{"compound": "Cu4Al3", "space_group": "C2/m", "system": "(100) surface, 12.7 Å film", "method": "PBEsol", "mean density of states in a window of roughly ±0.2 eV centred on EF [states/eV per atom]": 0.286}
{"compound": "MoSiC2", "space_group": "P63mc", "method": "PBEsol", "lattice parameter along the a axis [angstrom]": 3.092, "c lattice constant [angstrom]": 11.11, "ρ [g/cm3]": 5.348, "average nearest-neighbour interatomic distance [angstrom]": 1.926, "minimum nearest-neighbour distance [angstrom]": 1.875}
{"compound": "TlGa3Ge4Te4", "space_group": "Cm", "system": "sheet, 1 layer", "method": "PBEsol+D3", "remark": "doubtful", "ionization energy [eV]": 4.76}
{"compound": "BeCdZn2S4", "space_group": "P3m1", "system": "neutral Cd vacancy, 32-atom cell, from the pure elements", "method": "SevenNet-l3i5 (machine-learned potential)", "formation energy [eV]": 2.89}
{"compound": "ZrTi2N3", "space_group": "Immm", "method": "PET-OMAD-S (machine-learned potential)", "atomic volume [Å³ per atom]": 10.2}
{"compound": "Zn3HgCdS5", "space_group": "R3m", "method": "PBEsol", "B0 [GPa]": 69}
{"compound": "SnSiGe2", "space_group": "R3m", "system": "(11-20)-oriented surface, H-capped slab of thickness 8.2 Å", "method": "LDA", "remark": "doubtful: it includes the strain energy of another functional's geometry", "surface energy referenced to the bulk and molecular H2 [J m-2]": 0.204}
{"compound": "lanthanum aluminum oxide", "space_group": "I4/mcm", "system": "tin-on-aluminum substitution, 1 out of 8", "method": "revPBE", "theoretical largest gap near EF [eV]": 3.538, "theoretical energy gap between occupied and unoccupied states [eV]": 0.000, "experiment": "undoped LaAlO3 (phase not stated): band gap = 5.8 eV"}
{"compound": "O3-type sodium thiochromite", "system": "neutral missing chromium atom, 28-atom simulation cell", "method": "r2SCAN", "theoretical largest gap near EF [eV]": 1.301, "theoretical energy gap between occupied and unoccupied states [eV]": 0.000}
{"compound": "laitakarite (Bi4Se3)", "system": "antimony-on-bismuth substitution (next to 6 Se), 1 out of 16", "method": "PET-MAD-S 1.6 (machine-learned potential)", "remark": "doubtful: it includes the strain energy of another functional's geometry", "substitution energy E_sub [eV]": 0.50}
{"compound": "Ga3P2As", "space_group": "P3m1", "method": "PBE", "theoretical band gap [eV]": 1.31}
{"compound": "chalcopyrite zinc germanium diphosphide", "space_group": "I-42d", "system": "(110)-oriented surface, thickness t = 7.7 Å", "method": "LDA", "EA [eV]": 4.76, "experiment": "ZnGeP2 (I-42d): electron affinity = 3.58 eV"}
{"compound": "TaTiC2", "space_group": "P4/mmm", "system": "niobium-on-tantalum substitution, 1 out of 8", "method": "PBE", "remark": "doubtful", "mean density of states in a window of roughly ±0.4 eV centred on EF [states/eV per atom]": 0.278}
{"compound": "trigermanium tetranitride", "space_group": "I-43d", "system": "bismuth-on-germanium substitution, 1 out of 12", "method": "PBE", "lattice parameter along the a axis [angstrom]": 6.983, "mean distance between the dopant and its 4 nearest neighbours [angstrom]": 2.199, "ΔV/V (per-atom volumes) [%]": 4.830}
{"compound": "magnesium diiodide", "system": "ultrathin sheet", "method": "PBE", "EA [eV]": 2.82}
{"compound": "GaAlNAs", "space_group": "R3m", "system": "(11-20) surface, 7.1 Å film", "method": "PBEsol", "EA [eV]": 4.57}
{"compound": "Sb8Te3Se2S7", "space_group": "Pm", "method": "r2SCAN+rVV10", "hole effective mass (harmonic mean over directions) [m_e]": 0.735}
{"compound": "SnCu3", "space_group": "Pmmn", "method": "PBEsol", "E_f [eV atom⁻¹]": 0.02, "experiment": "formation enthalpy = -32.8 kJ/mol (orthorhombic Cu3Ti type)"}
{"compound": "Pb3Si3N8", "space_group": "C2", "method": "PBEsol", "average bond length from Pb to its 4 closest atoms [angstrom]": 2.139}
{"compound": "GaAl3B2P6", "space_group": "Pm", "method": "RPBE", "remark": "doubtful: it includes the strain energy of another functional's geometry", "mixing enthalpy with respect to Pm Ga2BP3 and Pm Al2BP3 [meV/atom]": 3.555}
{"compound": "Mg3S2Te", "space_group": "P31m", "method": "PBE", "remark": "doubtful", "hole effective mass (harmonic mean over directions) [m_e]": 1.016}
{"compound": "ZnPtZr4", "space_group": "C2/m", "system": "(100)-oriented surface, thickness t = 21.4 Å", "method": "LDA", "specific surface energy [J m-2]": 2.25}
{"compound": "Fe4Co", "system": "(100) film, about 11 Å thick ({211} on the underlying cubic axes), with Ru for the outermost Fe", "method": "PBEsol", "theoretical band gap [eV]": 0.00}
{"compound": "CoTc3", "space_group": "Pm-3m", "method": "WC", "atomic volume [Å³ per atom]": 13.1}
{"compound": "rock-salt TiN", "space_group": "Fm-3m", "system": "(110) surface, 7.4 Å film", "method": "PBE", "remark": "doubtful: it includes the strain energy of another functional's geometry", "specific surface energy [J m-2]": 2.73}
{"compound": "cobalt metal", "space_group": "Fm-3m", "system": "(111)-oriented surface, thickness t = 16.2 Å", "method": "r2SCAN", "vacuum work function [eV]": 5.06, "experiment": "Co (fcc, Fm-3m): work function = 5 eV"}
{"compound": "MoNbSe2Te2", "space_group": "P-6m2", "system": "neutral missing niobium atom, 24-atom simulation cell", "method": "rev-vdW-DF2", "average outward displacement of the defect's nearest neighbors [angstrom]": 0.062, "displacement d_max of the most displaced host atom [angstrom]": 0.095}
{"compound": "YCe2O3", "space_group": "P-3m1", "system": "lutetium-on-yttrium substitution, 1 out of 4", "method": "r2SCAN", "substitution energy E_sub [eV]": 0.14}
{"compound": "Pb4PdFe", "space_group": "I422", "method": "PBEsol", "lattice parameter along the a axis [angstrom]": 6.832, "c lattice constant [angstrom]": 5.729, "ρ [g/cm3]": 12.31, "average nearest-neighbour interatomic distance [angstrom]": 2.905, "average bond length from Pb to its 15 closest atoms [angstrom]": 3.367}
{"compound": "Nb3AlCN3", "space_group": "Pmm2", "method": "PBE", "theoretical band gap [eV]": 0.00}
{"compound": "Ni2Pt", "space_group": "Immm", "system": "(001)-oriented surface, thickness t = 7.7 Å", "method": "PBEsol", "mean density of states in a window of roughly ±0.2 eV centred on EF [states/eV per atom]": 1.713, "spin polarization near the Fermi level [%]": -67.10, "maximum spin magnetic moment on a single atom [Bohr magnetons]": 0.826}
{"compound": "Fe2BaPAs", "space_group": "I4mm", "system": "cesium-on-barium substitution, 1 out of 5", "method": "BLYP", "remark": "doubtful: it includes the strain energy of another functional's geometry", "substitution energy E_sub [eV]": 1.58}